Calculated properties

We ran Boltzmann equation in r2SCAN+U, with Sr's mass set to 54.9 on SrCa3O4 (C2/m) (temperature: 300, grain: 20, mass of: Sr, mass: 54.9) and found that its orientation-averaged lattice thermal conductivity κ_lat with boundary scattering in 20 nm grains and a modified mass for one element (r²SCAN+U, BTE, T = 300 K) is 4.81 W/m-K.
We ran r2SCAN on Al₃Ni₄Ta (P4/mmm) and found that its intermediate principal plasma energy normalized to the largest is 1, its solar absorption efficiency of a flat surface is 48 %, its luminous transmittance in daylight (10 nm film) is 25 %, its −ε′/ε″ (633 nm) is 0.00, its reflectance at 633 nm is 44 % and its variation of reflectance R with polarisation at 633 nm is 0 points.
When KNaO₄S (P3m1) is calculated with r2SCAN+rVV10, the total magnetic moment per atom is 0.00 Bohr magnetons per atom.
We ran r2SCAN on Cu2Ga2TeS3 (C2) and found that its lattice thermal conductivity along the a axis at 300 K from the Boltzmann transport equation with r2SCAN is 8.51 W/m-K, its κ_ph(300 K) parallel to b from the Peierls–Boltzmann equation at the r²SCAN level is 6.90 W/m-K, its c-axis lattice thermal conductivity at 300 K from the Boltzmann transport equation with r2SCAN is 8.24 W/m-K, its phonon MFP at 50% of cumulative κ_L at 300 K from the Boltzmann transport equation with r2SCAN is 186.6 nm, its isotope-pure κ_ph at T = 300 K, averaged over directions (BTE, r2SCAN) is 7.98 W/m-K and its four-phonon contribution to the total scattering rate of heat-carrying phonons at 300 K (r2SCAN) is 11.6 %.
We ran Boltzmann equation in r2SCAN on AgBe₂GaS₄ (I-42m) and found that its relative coherence contribution to the lattice thermal conductivity at 300 K (BTE, r2SCAN) is 1.68 %, its lattice thermal conductivity anisotropy ratio κ_max/κ_min at 300 K (BTE, r2SCAN) is 1.36, its minimum over directions of the lattice thermal conductivity κ_l at 300 K from r2SCAN Boltzmann transport is 6.11 W/m-K, its r2SCAN average phonon linewidth-to-frequency ratio at 300 K is 1.0 % and its directionally averaged lattice thermal conductivity κ_L at 300 K from the r2SCAN phonon BTE is 7.59 W/m-K.
We ran a fit to the RPA's screening (on r2SCAN's bands) on AgTe₂Y (P-42₁m) and found that its screening parameter is 1.23 Å⁻¹.
We ran HSE06 on O₄SbTb (P-1) (remark: 4f levels left out) and found that its theoretical bandgap is 4.41 eV.
When Cu₂InSr₂ (Immm) is calculated with r2SCAN, the enthalpy of formation is -0.22 eV/atom.
We ran r2SCAN+rVV10 on AlAs₃In₂ (I-4m2) and found that its shear modulus μ is 33 GPa and its E is 85 GPa.
We ran r2SCAN on the BCTi₂(111) surface (Cmcm) and found that its workfunction is 4.19 eV.
When ScMg2Ni (Cmcm) is calculated with r2SCAN, the V/N is 19.0 Å3/atom.
We ran PBEsol on Co₂Ge₂Tm (I4/mmm) and found that its resistivity ρ at 300 K is 17.5 μΩ-cm.
We ran r2SCAN on LaPaS₄ (R-3m) and found that its shear modulus μ is 30 GPa and its E is 81 GPa.
We ran HSE06 on GeP₄SnZn₂ (I-4) and found that its V/N is 21.4 Å3/atom.
We ran r2SCAN+rVV10 on Ag₂AlInTe₄ (I-4) and found that its V/N is 31.8 Å3/atom.
When MoTa₂Ti (Immm) is calculated with the Boltzmann equation for a metal (on r2SCAN's electron-phonon coupling, with PBEsol's spin-orbit correction), the r2SCAN electron mean free path at 300 K, including any spin-orbit correction is 3.5 nm, the r2SCAN electron-phonon resistivity at 300 K, SOC-corrected where applicable is 24.05 μΩ-cm, the line resistivity at 8 nm linewidth and 300 K (square cross-section, r2SCAN with any spin-orbit coupling correction) is 21.1 μΩ-cm, the r2SCAN Drude scattering time τ of electrons at 300 K, including any SOC correction is 6.9 fs, the maximum-to-minimum directional resistivity ratio from r2SCAN with any spin-orbit coupling correction is 2.39 and the ρ_ph(300 K) along the best-conducting direction (r2SCAN, SOC-corrected where applicable) is 16.16 μΩ-cm.
When Ba₄Bi₃Sn₉ (P6₃/mmc) is calculated with r2SCAN+rVV10, for the best-conducting or the mean polarisation, the lowest plasmon energy (best-conducting or mean polarization) is 11.40 eV.
When O₈Te₂Zr (C2/c) is calculated with r2SCAN, without spin-orbit coupling, over all directions, the effective mass of electrons is 0.48 m_0.
When BeCs₂O₂ (P2₁/c) is calculated with r2SCAN+rVV10, the total magnetic moment per atom is 0.00 Bohr magnetons per atom.
When F₄NO₃RbTe (P-1) is calculated with HSE06, the theoretical bandgap is 5.62 eV.
When MgMo2O4 (F-43m) (temperature: 300) is calculated with r2SCAN, the maximum directional lattice thermal conductivity at 300 K from the Boltzmann transport equation with r2SCAN is 11.12 W/m-K, the isotope-pure κ_ph at T = 300 K, averaged over directions (BTE, r2SCAN) is 11.46 W/m-K, the four-phonon contribution to the total scattering rate of heat-carrying phonons at 300 K (BTE, r2SCAN) is 3.1 %, the phonon MFP at 50% of cumulative κ_L at 300 K from the Boltzmann transport equation with r2SCAN is 85.1 nm, the lattice thermal conductivity along the a axis at 300 K from the Boltzmann transport equation with r2SCAN is 11.12 W/m-K and the κ_ph(300 K) parallel to b from the Peierls–Boltzmann equation at the r²SCAN level is 11.12 W/m-K.
When HfN₄Zr₃ (P-6m2) is calculated with r2SCAN, the total magnetic moment per atom is 0.00 Bohr magnetons per atom.
We ran r2SCAN+rVV10 on P₂Pa (P4/nmm) and found that its intermediate principal plasma energy normalized to the largest is 1, its solar absorption efficiency of a flat surface is 48 %, its luminous transmittance in daylight (10 nm film) is 18 %, its −ε′/ε″ (633 nm) is 0.00, its reflectance at 633 nm is 50 % and its variation of reflectance R with polarisation at 633 nm is 1 points.
We ran r2SCAN on ClCu₆O₈Y (Fm-3m) and found that its density ρ is 5.45 g/cm³, its E_compound − E_competing phases is -27 meV atom⁻¹, its atomization energy per atom is 4.50 eV/atom and its DOS at the Fermi level is 0.11 per eV per atom.
When AsCa₂I (R-3m) is calculated with AMSET without the carriers' screening of phonons (r2SCAN's bands fitted to HSE06's, with spin-orbit coupling), the AMSET-calculated electron mobility μ_e at 600 K is 13 cm²/Vs, the peak n-type thermoelectric power factor S²σ at 600 K from AMSET is 9.1 μW/(cm K²), the Seebeck coefficient calculated with AMSET at 600 K and an electron concentration of 10¹⁹ cm⁻³ is -395 uV/K, the zT_max (n-type, 600 K, assumed κ_lat) is 0.39, the AMSET-calculated n-type mobility at 600 K along the axis with the second-highest mobility is 13 cm²/Vs and the electron POP scattering rate at 600 K (undoped crystal) is 300.2 per ps.
When HfZrC (C2/m) is calculated with Eliashberg theory (on r2SCAN's linear response, with PBEsol's spin-orbit correction), the electron–phonon coupling constant times mean square phonon energy (r2SCAN, including any spin–orbit correction) is 448 meV² and the ω_log is 20.5 meV.
We ran HSE06 on Ca₂Nb₂O₇ (Fd-3m) and found that its theoretical smallest direct gap is 3.05 eV, its theoretical SOC-corrected band gap is 3.04 eV, its density ρ is 4.45 g/cm³ and its E_compound − E_competing phases is 39 meV atom⁻¹. Experimentally, Ca2Nb2O7 (phase not stated) has a band gap of 4.3 eV (powder) and a density of 4.496 g/cm³ (from XRD lattice parameters).
When HgO₄Y₂ (P-3m1) (temperature: 300) is calculated with Boltzmann equation in r2SCAN, the r²SCAN-calculated mean κ_ph at 300 K is 6.48 W/m-K, the minimum over directions of the lattice thermal conductivity κ_l at 300 K from r2SCAN Boltzmann transport is 6.25 W/m-K, the lattice thermal conductivity anisotropy ratio κ_max/κ_min at 300 K (BTE, r2SCAN) is 1.06, the mean relative phonon linewidth at 300 K (BTE, r2SCAN) is 2.16 % and the relative coherence contribution to the lattice thermal conductivity at 300 K (BTE, r2SCAN) is 2.34 %.
When Ba₂GeP₂ (P2₁/c) is calculated with HSE06, the κ_ph(300 K) along a from HSE06 Boltzmann transport calculations is 1.70 W/m-K, the HSE06 phonon thermal conductivity in the b direction at 300 K from Boltzmann transport theory is 1.77 W/m-K, the lattice thermal cond. κ_latt ∥ c (T = 300 K, HSE06, Boltzmann eq.) is 1.89 W/m-K, the Λ_50 at 300 K (phonon BTE, HSE06) is 32.3 nm, the average isotopically pure lattice thermal conductivity at 300 K (BTE, HSE06) is 1.81 W/m-K and the four-phonon scattering fraction for heat-carrying phonons at 300 K (BTE, HSE06) is 6.2 %.
When stannite Cu₂GeS₄Zn is calculated with HSE06, the theoretical smallest direct gap is 1.70 eV, the density ρ is 4.32 g/cm³ and the E_compound − E_competing phases is 6 meV atom⁻¹. As measured, it has a band gap of 2.25 eV (stannite, 300 K, direct) and a density of 4.354 g/cm³ (stannite, 300 K, X-ray).
When BaSr3O4 (Cmmm) is calculated with r2SCAN, the maximum directional lattice thermal conductivity at 300 K from the Boltzmann transport equation with r2SCAN is 4.82 W/m-K.
We ran r2SCAN+rVV10 on the Er₃Nd₂Te₆(131) surface (C2/m) and found that its specific surface energy is 0.56 J/m^2.